Simulation summary

Task: estimate the PET-OMAD-S (machine-learned potential) result for Y6Rh4Zn5Au (space group Amm2, No. 38).
Answer: Hill shear modulus 34.23 GPa, Young's modulus E in the Hill approximation 90.87 GPa, maximum phonon frequency at Γ (simulation cell) 210.9 cm⁻¹, ΔH_mix relative to Y3Rh2Au3 (P-62m) and Y3Rh2Zn3 (P-62m) -6.289 meV/atom, ν (Hill average) 0.328 and longitudinal sound velocity v_l (polycrystalline) 4.159 km/s

Q: What does GGA-PBEsol give for BaCa3Sr4Cd8 (space group R3m, No. 160)?
A: The Hill shear modulus is 9.93 GPa, the Young's modulus E in the Hill approximation is 25.42 GPa, the elastic stiffness coefficient c11 is 48.84 GPa, the elastic stiffness coefficient c12 is 17.78 GPa, the elastic stiffness coefficient c13 is 15.22 GPa and the elastic stiffness coefficient c33 is 15.34 GPa.

Task: estimate the PET-MAD-S 1.6 (machine-learned potential) result for BaCaZn2Sn2 (space group P-3m1, No. 164) (remark: doubtful: it relaxed to a cell whose proportions differ from the given one's by over 8%).
Answer: Hill shear modulus 30.05 GPa, Young's modulus E in the Hill approximation 72.59 GPa, elastic stiffness coefficient c11 107.4 GPa, elastic stiffness coefficient c12 21.59 GPa, elastic stiffness coefficient c13 25.43 GPa and elastic stiffness coefficient c33 43.91 GPa

Q: What does MACE-MPA-0 (machine-learned potential) give for Hf2ZrSnO8 (space group P-42m, No. 111)?
A: The Hill shear modulus is 41.76 GPa, the Young's modulus E in the Hill approximation is 117.7 GPa, the maximum phonon frequency at Γ (simulation cell) is 723.0 cm⁻¹, the ΔH_mix relative to Zr3SnO8 (P-43m) and Hf3SnO8 (P-43m) is 2.180 meV/atom, the ν (Hill average) is 0.409 and the longitudinal sound velocity v_l (polycrystalline) is 5.686 km/s.

Q: What does PET-OMAD-S (machine-learned potential) give for InAlGa2P2Sb2 (space group P1)?
A: The Hill shear modulus is 31.16 GPa, the Young's modulus E in the Hill approximation is 79.68 GPa, the maximum phonon frequency at Γ (simulation cell) is 403.1 cm⁻¹, the ΔH_mix relative to InGa3P2Sb2 (C2) and InAl3P2Sb2 (C2) is 1.293 meV/atom, the ν (Hill average) is 0.279 and the Vickers hardness H_V from an empirical formula is 4.705 GPa.

Q: What does GGA-PBEsol give for MgCdTeS (space group Cm, No. 8)?
A: The Hill shear modulus is 14.64 GPa, the Young's modulus E in the Hill approximation is 39.81 GPa, the ΔH_mix relative to MgCdTe2 (Cm) and MgCdS2 (Cm) is 47.38 meV/atom, the ν (Hill average) is 0.360, the longitudinal sound velocity v_l (polycrystalline) is 3.925 km/s and the transverse acoustic velocity v_T in polycrystalline form is 1.837 km/s.

Task: estimate the r²SCAN result for K2AgAuS2 (space group Amm2, No. 38).
Answer: Hill shear modulus 18.20 GPa, Young's modulus E in the Hill approximation 45.71 GPa, ν (Hill average) 0.256, longitudinal sound velocity v_l (polycrystalline) 3.375 km/s, transverse acoustic velocity v_T in polycrystalline form 1.934 km/s and Debye temperature from elastic constants 217.5 K

Task: estimate the SevenNet-l3i5 (machine-learned potential) result for RbLi2F3 (space group Immm, No. 71).
Answer: Hill shear modulus 16.02 GPa, Young's modulus E in the Hill approximation 42.62 GPa and ν (Hill average) 0.330

Task: estimate the MACE-MPA-0 (machine-learned potential) result for MgSc2Pd3 (space group P4/mmm, No. 123).
Answer: Hill shear modulus 33.87 GPa, Young's modulus E in the Hill approximation 90.64 GPa, elastic stiffness coefficient c11 122.0 GPa, elastic stiffness coefficient c12 83.14 GPa, elastic stiffness coefficient c13 77.44 GPa and elastic stiffness coefficient c33 120.2 GPa

Task: estimate the PET-OMAD-S+D3(BJ) (machine-learned potential) result for W2MoSe4Te2 (space group Cm).
Answer: Hill shear modulus 43.74 GPa, Young's modulus E in the Hill approximation 109.1 GPa, maximum phonon frequency at Γ (simulation cell) 313.9 cm⁻¹ and ν (Hill average) 0.247

Q: What does MACE-MPA-0 (machine-learned potential) give for Cu4ZnHgSn2Se4Te4 (space group Amm2, No. 38)?
A: The Hill shear modulus is 16.16 GPa, the Young's modulus E in the Hill approximation is 43.36 GPa, the maximum phonon frequency at Γ (simulation cell) is 191.5 cm⁻¹, the ΔH_mix relative to Cu2HgSnSe2Te2 (Fmm2) and Cu2ZnSnSe2Te2 (Fmm2) is 2.664 meV/atom, the ν (Hill average) is 0.341 and the longitudinal sound velocity v_l (polycrystalline) is 3.358 km/s.

Task: estimate the MEAM (force field) result for MnFe3Ni2 (space group C2/m, No. 12).
Answer: Hill shear modulus 47.77 GPa, Young's modulus E in the Hill approximation 130.9 GPa, ν (Hill average) 0.370, longitudinal sound velocity v_l (polycrystalline) 5.375 km/s, transverse acoustic velocity v_T in polycrystalline form 2.438 km/s and Debye temperature from elastic constants 360.4 K

Task: estimate the HSE result for BaGa4O7 (space group P6_3/m, No. 176).
Answer: Hill shear modulus 70.52 GPa, Young's modulus E in the Hill approximation 182.7 GPa, elastic stiffness coefficient c11 249.9 GPa, elastic stiffness coefficient c12 120.0 GPa, elastic stiffness coefficient c13 81.30 GPa and elastic stiffness coefficient c33 274.6 GPa

Q: What does PET-MAD-S 1.6 (machine-learned potential) give for Li3AgLu4Te8 (space group P-3m1, No. 164)?
A: The Hill shear modulus is 23.63 GPa, the Young's modulus E in the Hill approximation is 59.23 GPa, the elastic stiffness coefficient c11 is 82.65 GPa, the elastic stiffness coefficient c12 is 22.53 GPa, the elastic stiffness coefficient c13 is 20.89 GPa and the elastic stiffness coefficient c33 is 67.54 GPa.

Task: estimate the GGA-PBEsol result for BaMg2P2O8 (space group P-3, No. 147).
Answer: Hill shear modulus 24.72 GPa, Young's modulus E in the Hill approximation 66.68 GPa, elastic stiffness coefficient c11 113.5 GPa, elastic stiffness coefficient c12 57.60 GPa, elastic stiffness coefficient c13 54.41 GPa and elastic stiffness coefficient c33 103.3 GPa

Q: What does PET-OMat-S (machine-learned potential) give for YGeS (space group I4/mmm, No. 139)?
A: The Hill shear modulus is 50.01 GPa, the Young's modulus E in the Hill approximation is 122.2 GPa, the elastic stiffness coefficient c11 is 161.7 GPa, the elastic stiffness coefficient c12 is 54.18 GPa, the elastic stiffness coefficient c13 is 25.51 GPa and the elastic stiffness coefficient c33 is 132.2 GPa.

Q: What does rVV10 give for Mg2SeBr2 (space group C2/m)?
A: The Hill shear modulus is 15.72 GPa, the Young's modulus E in the Hill approximation is 40.02 GPa and the ν (Hill average) is 0.273.

Q: What does SevenNet-0 (machine-learned potential) give for MgCoNi2N (space group P4/mmm, No. 123)?
A: The Hill shear modulus is 27.21 GPa, the Young's modulus E in the Hill approximation is 76.09 GPa, the elastic stiffness coefficient c11 is 147.6 GPa, the elastic stiffness coefficient c12 is 98.96 GPa, the elastic stiffness coefficient c13 is 104.4 GPa and the elastic stiffness coefficient c33 is 241.3 GPa.

Task: estimate the GGA-PBEsol result for ZnSi2O5 (space group Cmcm, No. 63).
Answer: Hill shear modulus 73.76 GPa, Young's modulus E in the Hill approximation 196.2 GPa, ν (Hill average) 0.330, longitudinal sound velocity v_l (polycrystalline) 8.181 km/s and transverse acoustic velocity v_T in polycrystalline form 4.123 km/s

Q: What does GGA-PBEsol give for Rb2CaSn2Se4 (space group C2/m, No. 12)?
A: The Hill shear modulus is 11.44 GPa, the Young's modulus E in the Hill approximation is 29.46 GPa, the ν (Hill average) is 0.287, the longitudinal sound velocity v_l (polycrystalline) is 2.903 km/s and the transverse acoustic velocity v_T in polycrystalline form is 1.585 km/s.

Task: estimate the GGA-PBEsol result for LiAgAl2Se4 (space group I-4).
Answer: Hill shear modulus 17.84 GPa, Young's modulus E in the Hill approximation 47.72 GPa, elastic stiffness coefficient c11 65.87 GPa, elastic stiffness coefficient c12 38.98 GPa, elastic stiffness coefficient c13 42.37 GPa and elastic stiffness coefficient c33 61.00 GPa

Task: estimate the PET-OMat-S (machine-learned potential) result for Ga4PBiSb2 (space group P-42m, No. 111).
Answer: Hill shear modulus 28.24 GPa, Young's modulus E in the Hill approximation 70.32 GPa, maximum phonon frequency at Γ (simulation cell) 281.9 cm⁻¹, ΔH_mix relative to Ga4PBi3 (P-43m) and Ga4PSb3 (P-43m) 4.769 meV/atom, ν (Hill average) 0.245 and longitudinal sound velocity v_l (polycrystalline) 3.873 km/s

Q: What does MACE-MPA-0 (machine-learned potential) give for Ta2Mo3 (space group P4/mmm)?
A: The Hill shear modulus is 90.27 GPa, the Young's modulus E in the Hill approximation is 245.0 GPa, the elastic stiffness coefficient c11 is 488.9 GPa, the elastic stiffness coefficient c12 is 181.0 GPa, the elastic stiffness coefficient c13 is 183.0 GPa and the elastic stiffness coefficient c33 is 495.2 GPa.

Q: What does PET-OMat-S (machine-learned potential) give for La2RuZn4 (space group P4/nmm, No. 129)?
A: The Hill shear modulus is 34.98 GPa, the Young's modulus E in the Hill approximation is 90.71 GPa, the elastic stiffness coefficient c11 is 115.3 GPa, the elastic stiffness coefficient c12 is 54.88 GPa, the elastic stiffness coefficient c13 is 50.77 GPa and the elastic stiffness coefficient c33 is 125.0 GPa.